Computed values

* AlAs:Zn (F-43m, [Zn] = 1.4×10²¹ cm⁻³, 6.25% of the Al sublattice), periodic dopants in the neutral charge state, lattice vectors of the r2SCAN-relaxed undoped host, spin-orbit effects omitted: r²SCAN (remark: not checked against measurements) hole–dopant coupling strength (RMS matrix element × cell volume, Δk = 0.78 Å⁻¹, 0.18 eV from the VBM) 81 eV Å³
* α-quartz germanium(IV) oxide, Cr_i, at the energy minimum of the migration path: HSE06 (remark: a rival form or path lies close; the supercell may bias an open shell's anisotropy; not checked against measurements) lowest diagonal component of the elastic dipole tensor in its principal axes, for charge state +3 and a Fermi level at the valence band edge (positive if it swells the crystal) -4.5 eV, elastic dipole P_mid (intermediate eigenvalue, positive for outward expansion of the crystal), charge +3, EF = VBM -1.3 eV, maximum eigenvalue of the elastic dipole tensor Pij for q = +3 and EF = E_VBM (positive = expansive) -0.4 eV
* rhombohedral barium metatitanate, Nb_Ti: r²SCAN with HSE06 band edges + a polaron self-interaction correction (remark: this method missed its lab check on levels) 0–0 transition energy for hole capture starting from charge state 0 3.52 eV, Franck–Condon shift for hole capture at charge 0 0.49 eV, mean phonon energy of the q → q + 1 hole-capture transition with q = 0 74 meV, lower bound on the electron–phonon coupling strength (Huang–Rhys S) for hole capture at defect charge 0 6.6, classical barrier for nonradiative hole capture in charge state 0 4.71 eV, emission FWHM at 300 K for hole capture in charge state 0 0.47 eV
* bare amorphous InGaZnO4, reaction AlMe2(OiPr) → AlMe(OiPr)* + Me* (dissociative adsorption), 1.16 nm² cell: r²SCAN+rVV10 (remark: this method missed its lab check on barriers; a lower path may exist; one patch of a glass that a learned potential made) activation energy from the adsorbed state 0.34 eV, transition-state energy relative to the separated reactants -3.09 eV, reverse barrier height 0.11 eV
* Si (elemental silicon), Cr_i-Ga_Si complex, charge +1, spin 2, about Cs symmetry, nucleus: Ga with 4 Si at 2.33 to 2.54 Å and 1 Cr at 2.46 Å, part of the defect, 2.46 Å from the atom with the most spin: HSE06 (remark: the isotropic part lacks core polarization) isotropic hyperfine parameter a(⁶⁹Ga) -22.9 MHz, ⁶⁹Ga anisotropic hyperfine parameter b (A∥ = a + 2b) -6.65 MHz
* monoclinic zirconium(IV) oxide (P21/c), Ir_Zr, charge +3, spin 2, about C1 symmetry, nucleus: O with 1 Ir at 1.88 Å and 2 Zr at 2.26 to 2.48 Å, 1.88 Å from the atom with the most spin: HSE06 isotropic ¹⁷O HFCC -9.02 MHz, anisotropic ¹⁷O hyperfine coupling constant b (A∥ = a + 2b) 8.46 MHz, quadrupolar coupling constant χ of oxygen-17 -4.70 MHz, asymmetry parameter η 0.07, ∫(ρ↑ − ρ↓) dV over the atom's Voronoi cell 0.396 electrons, s-orbital spin population in the atom's PAW sphere 0.007 electrons
* EtCpH adsorbed on Al-terminated Ni2Al3(10-11), EtCpH: 1-ethylcyclopentadiene: optB88-vdW//rev-vdW-DF2 (remark: the same calculation in rev-vdW-DF2 missed its lab check) adsorption energy ΔE_ads (exothermic negative) -2.05 eV, formation energy with CH4(g) and H2(g) as reference states 5.03 eV
* Ge (Fd-3m) with Zn on 0.781% of the Ge sites (3.4×10²⁰ cm⁻³), periodic array of neutral dopants, at the undoped r2SCAN lattice, no spin-orbit coupling, conduction band edge taken at L: TASK on r²SCAN geometries (remark: the same calculation in HSE06 missed its lab check) optical gap widening in a charged cell of the undoped host with as many holes and a uniform negative background 0.668 eV, hole optical effective mass (undoped host, same hole concentration, jellium background) 0.268 mₑ, unscreened plasmon energy of the undoped host at matched hole density in a homogeneous neutralizing background 1.87 eV
* Ta2O5 (amorphous, 4.7 surface OH per nm²), Cl atom (bonded to Hf; accepting an H bond from O; one of 3 alike) of intact adsorbed HfCl4, adsorption density 0.79 nm⁻²: HSE06 ΔSCF on r²SCAN+rVV10 geometries (remark: its lab check passed, but had no case like this; one small patch, and a learned potential made the glass; the surface is metastable, as it has a lower form) Cl 2p3/2 BE (vs. E_vac of the adsorbate-free surface, one-point calibration to experiment) 203.09 eV
* Hf0.5Zr0.5O2/SiO2 (IL)/Si(001), O atom (bonded to 1 Si at 1.63 Å and 1 Hf at 1.97 Å with an angle of 142°; 0.8 Å from the defect's centre; 0.8 Å into the amorphous SiO2 from the SiO2/Hf0.5Zr0.5O2 interface nearest the channel's lower face) at an O vacancy (charge 0; 0.8 Å into the amorphous SiO2 from the SiO2/Hf0.5Zr0.5O2 interface nearest the channel's lower face) in a stack: PBEsol ΔSCF on HSE06 geometries (remark: atoms' shifts narrowly missed their lab check; one small model of the interface; atoms move off their sites) O 1s XPS peak shift on the binding-energy scale, measured from the mean position inside the defect-free amorphous SiO2 covering the top of the channel -1.02 eV, initial-state (ground-state) contribution to the O 1s CLS vs. the mean line in defect-free amorphous SiO2 on the upper face of the channel -0.23 eV, final-state contribution to the O 1s core-level shift, referenced to the mean line in the defect-free amorphous SiO2 on the channel's upper face -0.79 eV
* α-cristobalite SiO2(101) with a single-silanol density of 4.9 nm⁻², band of the Si-O stretch of O bonded to Hf and Si (mixed with the Hf-O stretch of O bonded to Hf and Si; one mode per cell) at the reacting site before the step O-HfI3* + NH3 → O-HfI2(NH2)* + HI (earlier: HfI4 binds at O-H and loses I as HI), lateral cell size 1.6 nm²: r²SCAN+rVV10 (remark: not checked against measurements) infrared band strength per cell for out-of-plane polarisation 420 km/mol
* 2H-WSe2:Fe (P63/mmc, [Fe] = 6.7×10²⁰ cm⁻³, 4.17% of W sites), bulk layered compound, periodically repeated neutral dopant, undoped r2SCAN+rVV10 lattice parameters, site symmetry -6m2, scalar-relativistic: TASK on r²SCAN+rVV10 geometries (remark: not checked against measurements; another form is close in energy, and other methods may prefer it; the valence band edge is ill-defined) energy of the lowest majority-spin VBM-derived level relative to the undoped VBM -0.158 eV, spectral weight of the lowest level of the split valence band edge (majority spin) 72 %, doping-induced shift of the second-lowest level of the split valence band edge (majority spin) 0.743 eV, spectral weight of the second-lowest VBM-derived level (majority spin) 24 %
* F-terminated m-HfO2(-111) (18.3 F nm⁻²), surface F atom (bonded to Hf, and to Al of the adsorbate; 0.5 Å below the adsorbate-free surface's top heavy atom) beside intact adsorbed AlMe2(OiPr), adsorption density 0.76 nm⁻²: PBEsol ΔSCF on r²SCAN+rVV10 geometries (remark: its lab check passed, but had no case like this; the surface is metastable, as it has a lower form; a bond of the surface opens) F 1s BE (vs. E_vac of the adsorbate-free surface, one-point calibration to experiment) 692.77 eV
* aluminum at the Σ7 (321)[-111] symmetric tilt grain boundary in fcc iridium, solute concentration at the boundary of 1 atom/0.83 nm²: r²SCAN (remark: not checked against measurements) E_seg^FS (substitutional site in bulk Ir → as-cleaved surface site, negative = bound) -0.50 eV
* Rh (elemental rhodium) (Fm-3m), interstitial C paired with interstitial O, pair at 4.15 Å in a cell of 108 lattice sites, no bridging host atoms, 6 Rh in the first shell of C, 4 in that of O: r²SCAN excess relaxation volume of the pair over the two separated defects combined -0.2 Å³, maximum displacement d_max of the host atoms 0.27 Å, net Bader charge of carbon -0.56 e, d_min(C-Rh) 2.00 Å, net Bader charge of oxygen -0.85 e, d_min(O-Rh) 1.91 Å
* Me-amd* + BH2* formation from BH2N(C(CH3)(NCH3))(CH3)* on a (0001)-oriented Co surface, Me-amd: N,N'-dimethylacetamidinate: RPBE//rev-vdW-DF2 saddle-point energy with respect to the gaseous reactant 0.31 eV